Relaxed structures from a DFT study of Si on B's site next to a vacancy of N in BN (F-43m)

They can include metastable forms, forms that only their symmetry keeps from distorting, and reference structures, such as a clean host or a free molecule. Many lattices were held, and may come from another functional. Learned potentials proposed many of the starting structures, and made any amorphous part.

A supercell with the defect (107 B, 107 N and 1 Si atoms, charge +1, net moment 1 μB), relaxed in HSE06:
215
Lattice="0 10.8294 0 -10.8294 0 0 0 0 10.8294" pbc="T T T"
B -8.988 1.838 0.005
B -7.208 3.62 0.001
B -9.024 5.408 0.001
B -5.411 5.411 0.003
B -7.199 7.199 0.017
B -3.62 7.208 0.001
B -5.409 9.025 0.001
B -1.837 8.989 0.005
B -8.893 8.889 0.131
N -9.858 0.913 0.911
N -6.312 0.903 0.903
N -2.695 0.893 0.891
N -8.105 2.724 0.906
N -4.506 2.704 0.901
N -0.893 2.695 0.891
N -9.925 4.511 0.902
N -6.311 4.514 0.905
N -2.704 4.506 0.901
N -8.118 6.312 0.908
N -4.514 6.311 0.905
N -0.903 6.311 0.904
N -9.925 8.117 0.898
N -6.312 8.118 0.907
N -2.723 8.106 0.906
N -8.121 9.924 0.895
N -4.511 9.925 0.902
N -0.912 9.858 0.911
B -9.005 0.006 1.829
B -5.408 0 1.805
B -10.821 1.797 1.796
B -7.209 1.81 1.808
B -3.602 1.8 1.8
B -9.019 3.613 1.808
B -5.408 3.608 1.806
B -1.801 3.602 1.801
B -7.211 5.408 1.813
B -3.608 5.408 1.806
B 0 5.407 1.805
B -9.007 7.192 1.829
B -5.408 7.212 1.813
B -1.81 7.209 1.809
B -7.194 9.007 1.828
B -3.613 9.019 1.808
B -0.007 9.004 1.829
B -1.797 10.821 1.796
N -8.108 0.9 2.715
N -4.507 0.899 2.704
N -0.892 0.892 2.694
N -9.922 2.704 2.703
N -6.311 2.707 2.708
N -2.702 2.702 2.702
N -8.119 4.513 2.712
N -4.509 4.509 2.707
N -0.9 4.507 2.704
N -9.925 6.314 2.71
N -6.315 6.315 2.712
N -2.707 6.312 2.708
N -8.118 8.118 2.712
N -4.513 8.119 2.711
N -0.9 8.108 2.715
N -9.923 9.923 2.708
N -6.315 9.925 2.709
N -2.704 9.922 2.703
B -7.214 0 3.618
B -9.02 1.806 3.612
B -5.409 1.805 3.608
B -1.801 1.8 3.603
B -10.827 3.607 3.607
B -7.215 3.61 3.612
B -3.607 3.606 3.607
B -9.02 5.413 3.617
B -5.412 5.412 3.613
B -1.805 5.409 3.609
B -7.215 7.215 3.622
B -3.61 7.215 3.612
B -0.001 7.214 3.618
B -9.023 9.023 3.619
B -5.413 9.02 3.617
B -1.806 9.021 3.612
B -10.828 10.827 3.61
B -3.607 10.827 3.607
N -9.925 0.902 4.511
N -6.314 0.902 4.512
N -2.704 0.9 4.506
N -8.12 2.709 4.511
N -4.51 2.707 4.508
N -0.9 2.704 4.506
N -9.926 4.514 4.511
N -6.316 4.514 4.513
N -2.707 4.51 4.508
N -8.123 6.321 4.519
N -4.514 6.317 4.513
N -0.902 6.314 4.512
N -9.927 8.123 4.516
N -6.321 8.123 4.519
N -2.709 8.12 4.512
N -8.122 9.927 4.516
N -4.514 9.926 4.511
N -0.901 9.925 4.511
B -9.025 0.003 5.416
B -5.417 0.002 5.414
B -10.828 1.807 5.41
B -7.215 1.809 5.412
B -3.609 1.805 5.407
B -9.022 3.616 5.411
B -5.413 3.612 5.412
B -1.805 3.609 5.407
B -7.22 5.418 5.418
B -3.612 5.413 5.412
B -0.002 5.417 5.414
B -9.027 7.225 5.424
B -5.418 7.22 5.418
B -1.809 7.215 5.412
B -7.225 9.027 5.424
B -3.616 9.022 5.412
B -0.002 9.025 5.417
B -1.806 10.828 5.41
N -8.121 0.907 6.316
N -4.515 0.904 6.309
N -0.903 0.903 6.315
N -9.925 2.715 6.309
N -6.316 2.712 6.314
N -2.709 2.709 6.309
N -8.123 4.519 6.317
N -4.514 4.514 6.315
N -0.904 4.516 6.309
N -9.93 6.324 6.324
N -6.323 6.323 6.321
N -2.711 6.316 6.314
N -8.133 8.133 6.334
N -4.519 8.123 6.317
N -0.907 8.121 6.317
N -9.93 9.931 6.324
N -6.324 9.931 6.324
N -2.714 9.926 6.31
B -7.22 0.014 7.223
B -3.621 0.001 7.207
B -0.001 0.002 7.214
B -9.014 1.825 7.202
B -5.412 1.81 7.212
B -1.811 1.811 7.206
B -7.217 3.619 7.215
B -3.612 3.612 7.213
B -0.001 3.621 7.206
B -9.027 5.421 7.221
B -5.418 5.419 7.218
B -1.811 5.412 7.212
B -7.227 7.227 7.226
B -3.619 7.217 7.215
B -0.013 7.219 7.222
B -9.041 9.041 7.242
B -5.421 9.027 7.221
B -1.823 9.015 7.204
N -9.926 0.928 8.109
N -6.311 0.91 8.119
N -2.725 0.906 8.101
N -8.115 2.718 8.116
N -4.513 2.712 8.117
N -0.906 2.726 8.101
N -9.927 4.516 8.118
N -6.318 4.519 8.121
N -2.712 4.513 8.117
N -8.13 6.328 8.13
N -4.519 6.319 8.121
N -0.91 6.311 8.119
N -6.328 8.131 8.13
N -2.717 8.115 8.117
N -4.516 9.928 8.119
N -0.923 9.926 8.112
N -9.945 8.144 8.157
N -8.145 9.947 8.157
B -5.409 0.005 9.02
B -1.842 0.005 8.985
B -8.969 0.121 9.015
B -7.19 1.835 9.016
B -3.615 1.809 9.016
B -0.005 1.843 8.983
B -9.02 3.617 9.019
B -5.41 3.618 9.021
B -1.809 3.615 9.016
B -7.222 5.419 9.024
B -3.618 5.41 9.021
B -0.005 5.409 9.02
B -9.042 7.219 9.031
B -5.419 7.223 9.024
B -1.834 7.19 9.016
B -7.22 9.043 9.031
B -3.617 9.021 9.019
B -0.115 8.965 9.017
N -0.926 0.927 9.838
N -8.079 0.947 9.928
N -4.51 0.903 9.924
N -9.922 2.712 9.921
N -6.303 2.722 9.926
N -2.706 2.706 9.919
N -8.12 4.516 9.927
N -4.512 4.512 9.926
N -0.903 4.51 9.924
N -9.931 6.313 9.929
N -6.319 6.319 9.929
N -2.721 6.304 9.926
N -8.134 8.133 9.936
N -4.517 8.12 9.927
N -0.945 8.079 9.929
N -6.314 9.931 9.929
N -2.712 9.922 9.921
Si -10.613 10.617 10.546
B -7.198 0.013 10.821
B -5.406 1.809 10.827
B -1.801 1.801 10.818
B -10.826 3.608 10.824
B -3.607 3.607 10.826
B -1.809 5.406 10.827
B -0.013 7.196 10.822
B -3.609 10.826 10.824
